Computed values

formula  space group  case  theory  remark  ionization potential [eV]  experiment
GeTe2(001) surface  C2/c  20.1 Å film  r2SCAN+D3(BJ)-ATM+SOC  -  5.33  -
ScTaO4(001) surface  P21  15.4 Å film  r²SCAN  -  4.62  -
MgZn2Se3(100) surface  I-4m2  4.0 Å film  HSE03  -  6.53  -
Sr2CaBN3(110) surface  P4/mmm  5.2 Å film  rev-vdW-DF2  -  2.98  -
AgInS2(100) surface  Pmn21  4.1 Å film  PBEsol+D3(BJ)  -  5.50  -
CaTlBr3  -  sheet  HISS  -  7.44  -
Fr3Bi(110) surface  Fm-3m  13.3 Å film  r²SCAN  -  2.07  -
YBiO4(010) surface  C2/c  11.0 Å film  GGA-PBEsol  -  7.05  -
Ca3Ag2F8(100) surface  P2/m  20.0 Å film  r²SCAN  -  5.72  -
As2Te3  -  nanosheet  optPBE-vdW  -  5.07  -
Ba4SbTe2Br(100) surface  I4/mmm  10.3 Å film  SCAN  -  3.29  -
BaCu2HfSe4(001) surface  I222  4.2 Å film  r²SCAN  -  5.38  -
GaAlSb2(100) surface  Pmn21  4.3 Å film  LAK  -  5.37  -
KIrS2(11-20) surface  R-3m  9.3 Å film  HSEsol  -  4.07  -
CoPTe(100) surface  Pmn21  5.4 Å film  HSE  -  5.08  -
ScBiO3(100) surface  Pnma  11.7 Å film  HSE  -  6.12  -
Ba2CaMoO6(010) surface  C2/m  8.8 Å film  r²SCAN  -  5.34  -
Rb2NiCl5(100) surface  I4mm  14.1 Å film  vdW-DF2  -  6.70  -
Rb2MgCl2Br2(100) surface  I4/mmm  12.5 Å film  r²SCAN  -  6.00  -
NaIBr3(001) surface  P-1  16.1 Å film  r²SCAN  -  6.83  -
CdO(101) surface  I4/m  10.4 Å film  vdW-DF3-opt2  -  5.84  -
CdSiSb2  -  (110) film, about 9 Å thick (on the ordered crystal's own axes), with As for the outermost Sb  HSE  -  5.20  -
Mg4VO5(001) surface  I4/m  8.5 Å film  HSE  not the ground state  2.84  -
Ba4Bi2S(100) surface  C2/m  12.3 Å film  r²SCAN  -  2.31  -
Cd2HgO3(10-10) surface  R-3m  5.9 Å film  GGA-PBEsol  -  5.14  -
K3LaF6(010) surface  C2/m  10.0 Å film  GGA-PBEsol  -  7.34  -
ZnO  Pnma  (100) surface, 8.5 Å film  DFT-LDA  -  6.11  ZnO (P63mc): ionisation energy 7.47 eV
Rb3HCl2  -  (11-20) film, about 9 Å thick ({110} on the underlying cubic axes)  HSEsol  -  4.43  -
InMnF3  Ama2  (100) surface, 8.1 Å film  HSE  not the ground state  6.12  -
Ba2ThAg2Se5  C2/m  (010) surface, 6.5 Å film  r²SCAN  -  4.38  -
FrCuO(100) surface  Cmcm  6.1 Å film  r2SCAN+D4  -  1.82  -
LiInSi2O6(001) surface  C2/c  5.1 Å film  vdW-DF  -  6.02  -